DFT results

Crystal & Case & Theory & Remark & Bader charge on Ge at the site of attack [e] & Bader charge on the leaving S atom [e] & net Bader charge on the reacting molecule's Cl [e] & Transferred-H Bader charge [e] \\
\hline
a-GeS2 & reaction Ge-S + HCl → Ge-Cl + H-S of one molecule with one Ge-S bond, at a single Ge–S bond (length 2.14 Å) picked for a low-lying product, the Ge attacked having 3 S bonded and the S leaving having 2 Ge, angled 104° to the bond, product structure & r²SCAN+rVV10 & a learned potential made the glass; the molecule splits at another bond first; the attacked bond doesn't fully break & 1.52 & -0.35 & -0.49 & 0.11 \\